| Formula | System | Functional | Remark | Result |
|---|---|---|---|---|
| stepped Si(001)-(2×1) with rebonded SB steps, Cl-terminated except at the reaction site | reaction CH3* + H* → CH4(g) (recombinative desorption) at two neighbouring rebonded atoms at a step's foot (Ge-CH3 and Ge-H), 4.73 nm² surface cell | HSE06-D3(BJ)//r2SCAN+rVV10 | not checked against measurements; a state with two lone dangling bonds may have a lower, spin-polarized form | reaction energy (to the separated products) 1.47 eV; reaction energy (to the adsorbed products, before desorption) 1.24 eV; desorption energy of the gaseous product 0.23 eV |
| amorphous MgSiO3 | reaction Si-O + NH3 → Si-NH2 + H-O of one molecule with one Si-O bond, at one 1.63 Å bond picked as typical, with the attacked Si bonded to 4 O, and the leaving O to 2 Si at an angle of 125° to the bond | PBE0-D3(BJ) on r2SCAN+rVV10 geometries | the same calculation in r2SCAN+rVV10 missed its lab check on reaction energies; a learned potential made the glass; other bonds change too; the search is unsure in glasses with a metal | reaction energy (from the free gas and the empty glass, negative if favourable) 1.62 eV |
| methylated amorphous SiO2 (a model of SiOCH), with 2.8 Si-CH3 and 1.4 OH per nm² | reaction Ru(tmm)(CO)3 → Ru(tmm)(CO)2* + CO (Ru(tmm)(CO)3 = tricarbonyl(trimethylenemethane)ruthenium) at a full inhibitor layer of pivalic acid (bound by tBuCOOH + OH* → C5H9O2* + H2O; 0.7 per nm²), 1.45 nm² cell | rev-vdW-DF2//r2SCAN+rVV10 | not checked against measurements; one patch of a glass that a learned potential made; the slab may have a lower form | reaction energy (from the separated reactants to the separated products) 1.46 eV |
| SiF2CH3(a) → SiFCH3(a) + F(a) on the Si-terminated (110) face of Mo3Si | - | optB88-vdW//rev-vdW-DF2 | not checked against measurements | reaction energy (each species adsorbed separately) 0.21 eV |
| reaction SiH* → H* + Si* on Si-terminated ZrSi2(021) (axes c < a < b) | - | rev-vdW-DF2 | not checked against measurements | reaction energy (each species adsorbed separately) -0.23 eV |
| a-HfO2 (6.7 OH/nm²) | reaction SiMe3(OMe) → SiMe3* + OMe* (with further changes of bonds; SiMe3(OMe) = methoxytrimethylsilane), 1.19 nm² supercell | rev-vdW-DF2//r2SCAN+rVV10 | not checked against measurements; one patch of a glass that a learned potential made; other bonds change too | reaction energy (from the separated reactants to the adsorbed products) -1.30 eV |
| SiCl3OC(CH3)(CHC(CH3)(O))* → acac* + SiCl3* on the Si-terminated NiSi2(111) surface | acac: acetylacetonate | optB88-vdW//rev-vdW-DF2 | not checked against measurements; a lower, chelated state may have been missed | reaction energy (each species adsorbed separately) -0.16 eV |
| the reaction SiH2CH2CHCH2* → CH2CHCH2* + SiH2* on Si-terminated MnP-type RhSi(011) (axes b < a < c) | - | RPBE//rev-vdW-DF2 | not checked against measurements | reaction energy (each species adsorbed separately) -0.14 eV |
| Cl-transfer step from adsorbed SiH2Cl to the Ru(0001) surface, SiH2Cl* → SiH2* + Cl* | - | rev-vdW-DF2 | not checked against measurements | reaction energy (each species adsorbed separately) -0.56 eV |
| fluorosilicate glass (SiOF) with 7% F (modelled as Si36F8O68) | reaction Si-F + H2 → Si-H + HF of one molecule with one Si-F bond, at one 1.59 Å bond picked for a low transition state, with the attacked Si bonded to F at 1.59, O at 1.60, O at 1.60 and O at 1.62 Å, and the leaving F to 1 Si | PBE0-D3(BJ) on r2SCAN+rVV10 geometries | the same calculation in r2SCAN+rVV10 missed its lab check on reaction energies; the glass is a bond-switching model | reaction energy (from the free gas and the empty glass, with the by-product removed to the gas, negative if favourable) 1.27 eV |
| reaction MoCp(CO)(NO)* → MoCp(NO)* + CO* on Mo(321) | - | RPBE//rev-vdW-DF2 | this method puts whole depositions too far uphill | reaction energy (each species adsorbed separately) 0.39 eV |
| F-transfer step from adsorbed Al(CH3)F to the W(110) surface, Al(CH3)F* → Al(CH3)* + F* | - | optB88-vdW//rev-vdW-DF2 | this method puts whole depositions too far uphill | reaction energy (each species adsorbed separately) 0.25 eV |
| reaction AlH(Me-amd)* → Al(Me-amd)* + H* on Co(0001) | Me-amd: N,N'-dimethylacetamidinate | optB88-vdW//rev-vdW-DF2 | this method puts whole depositions too far uphill | reaction energy (each species adsorbed separately) -0.09 eV |
| the reaction Ir(CF3C(O)CC(CF3)O)* → Ir* + CF3C(O)CC(CF3)O* on Ir(111) | - | r2SCAN+rVV10//rev-vdW-DF2 | this method puts whole depositions too far uphill | reaction energy (each species adsorbed separately) 0.48 eV |
| bond-breaking step that turns adsorbed CH3I into adsorbed CH3 plus iodine adatom on Al/Ir-terminated IrAl(110) | - | r2SCAN+rVV10//rev-vdW-DF2 | not checked against measurements | reaction energy (each species adsorbed separately) -1.22 eV |
| reaction HMe-amd* → Me-amd* + H* on Sc/Si-terminated ScSi(010) (axes c < a < b) | HMe-amd: N,N'-dimethylacetamidine, Me-amd: N,N'-dimethylacetamidinate | RPBE//rev-vdW-DF2 | not checked against measurements; the program warned about an electronic state | reaction energy (each species adsorbed separately) -1.33 eV |
| silicon-rich hydrogenated amorphous silicon nitride (SiN:H) with 13% H (modelled as Si52N56H16) | reaction Si-Si + HF → Si-F + H-Si of one molecule with one Si-Si bond, at one 2.33 Å bond picked as typical, with the attacked Si bonded to 3 N and 1 Si, and the leaving Si to 2 N and 2 Si at angles of 102°, 111° and 134° to the bond | PBE0-D3(BJ) on r2SCAN+rVV10 geometries | the same calculation in r2SCAN+rVV10 missed its lab check on reaction energies; the glass is a bond-switching model | reaction energy (from the free gas and the empty glass, negative if favourable) -1.01 eV |
| elementary step CHC* + * → CH* + C* on Rh(211) | - | r2SCAN+rVV10//rev-vdW-DF2 | not checked against measurements; the slab's lower magnetic state isn't used | reaction energy (each species adsorbed separately) -0.16 eV |
| clean Cu(111) | reaction RuO4 → RuO3* + O* at a full inhibitor layer of butylamine (bound by BuNH2 → C4H10N* + ½ H2; 6.1 per nm²), 1.48 nm² supercell | optB88-vdW//r2SCAN+rVV10 | not checked against measurements | reaction energy (from the separated reactants to the adsorbed products) -1.12 eV |
| model native oxide of Cu: Cu2O(100), bridging OH coverage 5.6 per nm² | reaction RuCpEt(CO)2 → Ru(C5H5)Et(CO)* + CO (RuCpEt(CO)2 = dicarbonyl(cyclopentadienyl)(ethyl)ruthenium), 1.43 nm² supercell | HSE06-D3(BJ)//r2SCAN+rVV10 | not checked against measurements | reaction energy (from the separated reactants to the adsorbed products) 0.32 eV; reaction energy (from the separated reactants to the separated products) 0.68 eV; desorption energy of the gaseous product 0.36 eV |
| reaction Mo((CH3)3CN)* → Mo* + (CH3)3CN* on Si-terminated tetragonal MoSi2(112) | - | rev-vdW-DF2 | this method puts whole depositions too far uphill | reaction energy (each species adsorbed separately) 0.26 eV |
| Si(100)-(2×1), with one H on each dimer atom | etch step (*Si)2(*SiH)SiH + H2O2(g) → (*Si)2SiH(OH) + *SiH(OH) (H2O2 breaking the Si-Si dimer bond; biaxially strained by +2%), 1.23 nm² cell | RPBE//r2SCAN+rVV10 | not checked against measurements | reaction energy (from the separated reactants to the product) -4.41 eV |
| CH3CCHC(CH3)O* → CH3C(CH)O* + CH3C* on Al/Co-terminated CoAl(110) | - | optB88-vdW//rev-vdW-DF2 | not checked against measurements | reaction energy (each species adsorbed separately) -0.56 eV |
| the reaction AlBrI* → AlBr* + I* on Al-terminated Al3Ta(110) | - | optB88-vdW//rev-vdW-DF2 | this method puts whole depositions too far uphill; the surface itself rearranges | reaction energy (each species adsorbed separately) 0.37 eV |